Simulation summary

Q: What does r²SCAN on HSE06 geometries give for a B vacancy next to O on the N site in zincblende BN (charge 0, spin 1, about C3v symmetry, nucleus: N with 4 B at 1.56 to 1.58 Å, 2.46 Å from the atom with the most spin, mean of 6 alike)?
A: The quadrupolar coupling constant CQ for nitrogen-14 is 0.20 MHz and the ∫(ρ↑ − ρ↓) dV over the atom's Voronoi cell is 0.038 electrons.

Task: estimate the DFT-r2SCAN result for an O atom (bonded to 3 In and 1 Zn; 3.01 Å from the defect) at an O vacancy with one H 3.4 Å away (charge -1; as H on metal; the missing O was bonded to 1 In, 1 Ga and 2 Zn; the metals nearest to the vacant site are In at 1.4 Å, In at 2.1 Å, In at 2.1 Å, Zn at 3.0 Å and Ga at 3.4 Å) in amorphous In-Ga-Zn oxide (In:Ga:Zn = 4:2:3) (remark: not checked against measurements; a learned potential made the glass; metals trap two of the electrons, and in HSE06 such forms are almost never as stable as charge +1; without the cell's charged background, about 0.2 eV higher per unit of positive charge; with the core hole its sign may differ).
Answer: initial-state O 1s core-level binding energy shift relative to the O average in the defect-free film -0.61 eV and ΔEB(O 1s, initial state) with respect to the same site in the defect-free cell -0.46 eV

Q: What does HSE06 + transition-state theory with r²SCAN prefactors give for a-In-Ga-O (In:Ga = 2:1) containing an H_i defect (180-atom supercell, sample 6) (remark: a learned potential made the glass; the activation energy is too high, to judge by measurements)?
A: The log10 of the defect diffusivity in cm²/s, charge +1, 300 °C is -13.2.

Q: What does PBE0-D3(BJ)//ωB97X-D3(BJ) give for the gas-phase ligand exchange Pt(CH3)3Cp + AlCl3 → Pt(CH3)2CpCl + Al(CH3)Cl2 (remark: not checked against measurements)?
A: The ΔHr(T = 298 K) is 64.7 kJ mol⁻¹.

Task: estimate the r²SCAN+rVV10 result for the reaction O-H* + Al(acac)3 → O-Al(acac)2* + Hacac (first ligand exchange) on hydroxylated α-Al2O3(0001), with 15.3 bridging OH per nm² (1.37 nm² cell) (remark: other bonds change too).
Answer: position of the slab's highest filled level on the vacuum scale following the reaction and release of any volatile product -5.24 eV, lowest unoccupied orbital energy of the slab on the vacuum scale after the step, once any gaseous product has left -2.09 eV and change in slab dipole per cell along the outward normal from before to after the step, once any volatile product has left 0.25 e Å

Q: What does harmonic transition-state theory on optB88-vdW//rev-vdW-DF2 give for the reaction Cu(hfac)2* + H* → Cu(hfac)* + Hhfac* on Al/Cu-terminated θ-CuAl2(101) (Hhfac: hexafluoroacetylacetone (enol), hfac: hexafluoroacetylacetonate) (remark: the same calculation in rev-vdW-DF2 missed its lab check on barriers; the barrier may be far too high, as the path may not begin at the reactant's lowest pose; only an estimate, as no saddle converged)?
A: The common logarithm of the rate constant of the back reaction in s⁻¹ per site, at 300 °C and unit coverages is -3.1.

Task: estimate the HSE06-D3(BJ)//r²SCAN+rVV10 with a CCSD(T) cluster correction result for the reaction N-H* + TiF4 → N-TiF3* + HF (first ligand exchange) on β-Si3N4(0001) with 6.0 NH2 and 6.0 NH per nm² (1.50 nm² cell) (remark: not checked against measurements).
Answer: E_ads before reaction (negative = bound) -1.33 eV, overall reaction energy ΔE (isolated reactants → isolated products) 0.16 eV, ΔE (separated reactants → adsorbed products, before desorption) 0.09 eV and ΔE for desorption of the volatile product 0.06 eV

Task: estimate the ωB97X-D3(BJ) result for gaseous MnCp(CO)2(OH2)⁻ (doublet, in loosely held pieces, anion of: aquadicarbonyl(cyclopentadienyl)manganese).
Answer: Hirshfeld charge on Mn -0.03 e and Hirshfeld spin on Mn 1.23

Task: estimate the ωB97M-V/SMD//B3LYP-D4 result for the reaction of the OH⁻ anion with Si(OSiH₃)(OH)₂–OSiH₃ (model compound for SiO₂) that cleaves the Si–O linkage in water (explicit solvation by 4 further H2O, 1 mol dm⁻³ etchant, by an associative mechanism) (remark: this method missed its lab check; the change with temperature is unreliable).
Answer: Gibbs energy of activation at 80 °C taken as the largest increase from the reactants or any preceding minimum 65.1 kJ mol⁻¹ and log10 of the pseudo-first-order Eyring rate constant per bond in s⁻¹ at 80 °C and 1 mol/L etchant 3.2

Q: What does optB88-vdW//rev-vdW-DF2 give for the transfer of one hydrogen atom from adsorbed AlH(N(CH₃)₂) to the Al/Ru-terminated RuAl(110) surface (leaving adsorbed Al(N(CH₃)₂)) (remark: the same calculation in rev-vdW-DF2 missed its lab check; the top lies below the separated reactants or products)?
A: The forward barrier Ea,fwd, referenced to the adsorbed reactant is 0.07 eV.

Q: What does LAK on r²SCAN geometries give for an O atom (bonded to 2 In and 1 Zn; 3.54 Å from the defect) at an O vacancy (charge +2; the missing O was bonded to 3 In and 1 Zn; nearest metals Zn at 2.0 Å, In at 2.2 Å, In at 2.6 Å, Zn at 2.8 Å and In at 3.2 Å) in non-crystalline In–Ga–Zn oxide with [In]:[Ga]:[Zn] = 2:1:2 (remark: such values missed their lab check; a learned potential made the glass)?
A: The ¹⁷O QCC (C_Q) is 4.31 MHz.

Task: estimate the r²SCAN with half a core hole result for an O atom (neighbours Ga at 1.84 Å (which has 4 O), Zn at 2.05 Å (4 O), Zn at 2.05 Å (4 O), Zn at 2.09 Å (4 O)) in Ga-Zn-O in the amorphous phase (Ga:Zn at. ratio 1:2) (sample 5, generated by quenching, no defect introduced, smeared by 1 eV, energy axis anchored to the peak position measured for ZnO) (remark: such values missed their lab check; a learned potential made the glass).
Answer: X-ray absorption onset E_onset at the O K edge (0.25 Mb criterion) 532.47 eV, O K-edge absorption centroid position in the 528–548 eV window 538.80 eV and energy position E_max of the only O K-edge XAS maximum 536.3 eV

Q: What does ωB97X-D3(BJ) give for the gas-phase abstraction Rh(EtCp)(chd) + Br → Rh(cyclo[CH2CHCHCHCHCH])(EtCp) + HBr (chd: 1,3-cyclohexadiene)?
A: The net atomic charge of Rh in the first product by Hirshfeld partitioning is 0.30 e, the length of the newly formed Br–H bond in the second product is 1.42 angstrom, the Mayer's bond order for the new bromine-hydrogen bond in the second-listed product is 0.99 and the Hirshfeld charge at the Br center of the second product is -0.10 e.

Q: What does r²SCAN + T-matrix give for the Si interstitial in cubic BAs [F4̄3m, cubic] (neutral charge state) (remark: not checked against measurements; its structure depends on the supercell's size)?
A: The lowest resonance frequency of phonon scattering from scattering phase shifts, sharp and broad resonances alike is 2.4 THz.

Task: estimate the PBEsol (partly with r²SCAN force constants) + T-matrix and Boltzmann transport result for the Pt interstitial in diamond-cubic Ge (neutral point defects, number density 1·10²⁰ cm⁻³) (remark: the same calculation in r2SCAN missed its lab check; from a small supercell, whose images affect the defect strongly; the host's gap nearly or wholly closes in this functional; rough, as an atom is too loosely held to be harmonic; sensitive to a small gap between the defect's levels).
Answer: average rate of phonon scattering by defects at 0.5 THz 0.22 ns⁻¹, average rate of phonon scattering by defects at 1 THz 85 ns⁻¹, average rate of phonon scattering by defects at 1.5 THz 30 ns⁻¹, average rate of phonon scattering by defects at 2 THz 75 ns⁻¹, average rate of phonon scattering by defects at 3 THz 88 ns⁻¹ and average rate of phonon scattering by defects at 4 THz 58 ns⁻¹

Q: What does DD-PBE0 on HSE06 geometries give for Zn on the Hf site in ZrHfO₄ [Pc, monoclinic] (ferroelectric orthorhombic phase with alternating (001) planes of Hf and Zr, q = -1, S = 1/2, near-C1 symmetry) (remark: this charge is never the stable one)?
A: The N↑ − N↓ summed over all Hf atoms is -0.01 electrons, the N↑ − N↓ summed over all O atoms is 1.03 electrons, the N↑ − N↓ summed over all Zn atoms is 0.00 electrons and the N↑ − N↓ summed over all Zr atoms is -0.02 electrons.

Q: What does r²SCAN-D4/SMD//B3LYP-D4 give for aq. ClO⁻ oxidation of Ge(SiH₃)₃-SiH₃ (Ge-Si bond, cluster model for SiGe) (multistep oxidation in 1 M etchant with 3 extra explicit solvent waters) (remark: this method missed its lab check; the change with temperature is unreliable; only the oxidant's O transfer was searched, and its Cl transfer may be much faster; ωB97M-V's barriers for Ge and SiGe are far above those from measured etch rates)?
A: The log10 of the pseudo-first-order Eyring rate constant per bond in s⁻¹ at 80 °C and 1 mol/L etchant is 4.6.

Q: What does spin-polarized r²SCAN+rVV10 on geometries relaxed without spin give for the TaC/o-Hf₀.₅Zr₀.₅O₂/TaC stack in short circuit ((001)-oriented Pca2_1 film, Ta-terminated (111) electrodes) (8 cation planes thick, ordered alloy, rock-salt TaC strained to fit the film, abrupt single-domain model, polarization counted from cubic fluorite, polarized from bottom to top, with one O moved from the film's outermost layer into the electrode at the bottom interface, one per 79 Å², neutral cell) (remark: the same calculation in r2SCAN+rVV10 missed its lab check)?
A: The E(O moved into electrode) − E(O on its original site) is 7.14 eV.

Q: What does r²SCAN+rVV10 give for the etch step F2(g) → F (on a further Ge and a further Si) + F (on the site's neighbour Si), with the surface's Ge-Si parted (the first reaction of F2 near the Ge-Si back bond of (*Ge)(*Si)(*SiF)GeF) on Si0.5Ge0.5(100)-(2×1), with one F on each dimer atom (at a site with one Ge that starts bonded to F at 1.75, Si at 2.40, Si at 2.47 and Ge at 2.44 Å, 1.22 nm² cell) (remark: one random arrangement of the alloy; the saddle may be that of another motion)?
A: The scissile F–F bond length in the transition-state geometry is 1.40 angstrom.

Q: What does optB88-vdW//rev-vdW-DF2 give for the reaction MoO2(acac)2* → MoO2(acac)* + acac* on Mo(321) precovered with 5.4 CH3 per nm² (1.67 nm² cell, acac: acetylacetonate) (remark: the same calculation in rev-vdW-DF2 missed its lab check on clean surfaces' barriers; the layer rearranges into a higher form than its reference, and a lower one may exist; the barrier may be far too high, as the path may not begin at the reactant's lowest pose; the search may have missed a lower arrangement of the layer; DFT didn't follow the whole path)?
A: The forward barrier Ea,fwd, referenced to the adsorbed reactant is 1.25 eV.

Q: What does r²SCAN+rVV10 give for the etch step *ZnF + HF(g) → *ZnF-F + H (on 1 O), where F is shared with Zn and Zn (HF splitting its H-F bond) on fluorinated wurtzite ZnO(10-10), with 11.9 F per nm² (at a site with one Zn that starts bonded to O at 1.88, O at 1.93, O at 1.99 and F at 2.05 Å, 1.34 nm² cell) (remark: the saddle covers only a later part of the step; the surface is metastable, as it has a lower form)?
A: The zero-point correction to the activation barrier (from the start of the path) is 0.03 eV and the ZPE correction to the transition-state energy relative to the separated reactants is 0.10 eV.

Q: What does rev-vdW-DF2 give for the reaction Al(Me-amd)(CH3)* → Al(Me-amd)* + CH3* on Al-terminated NiAl(100) (Me-amd: N,N'-dimethylacetamidinate) (remark: the barrier may be too low, as DFT didn't follow the whole path)?
A: The dTS(Al-C), breaking bond is 2.56 angstrom, the absolute value of the transition-state imaginary frequency, frozen slab is 116 1/cm, the net Bader charge of the adsorbate at the transition state is -2.62 e and the ZPE(TS) − ZPE(reactant state) is -0.04 eV.

Q: What does rev-vdW-DF2 give for the reaction Ru(CH3NC(CH3)NCH2)(Me-amd)* → Ru(Me-amd)* + CH3NC(CH3)NCH2* on Ru(10-15) (Me-amd: N,N'-dimethylacetamidinate) (remark: this method missed its lab check)?
A: The forward barrier Ea,fwd, referenced to the adsorbed reactant is 0.16 eV.

Task: estimate the HSE06 on r²SCAN+rVV10 geometries result for wurtzite ZnO co-doped with Li (8.33% of cation sites) and Y (8.33% of cation sites) (stress-free, single Zn₄₀Li₄Y₄O₄₈ special quasirandom structure, lowest-barrier path found without constraints for polarization reversal in 48 formula units) (remark: not checked against measurements).
Answer: polarisation switching barrier 41.0 meV per formula unit